Simulation summary

C15H12O2S (P-1) / r²SCAN+rVV10 / shear modulus 5.3 GPa / Young's modulus 13.9 GPa / Poisson ratio 0.31 / density 1.47 g/cm³ / hydrostatic bulk modulus 11.6 GPa / universal anisotropy index 2.3
Y2PuN3 (#12) / r2SCAN / calculated band gap 0.00 eV
InTe3 (Cmcm) / HSE06 / calculated band gap 0.00 eV
Mg3Si6P8 (P4332) / r2SCAN / gap slope with pressure -27.6 meV/GPa / calculated gap slope with log volume 1.56 eV / calculated least direct gap slope with log volume 1.49 eV / hydrostatic bulk modulus 56.5 GPa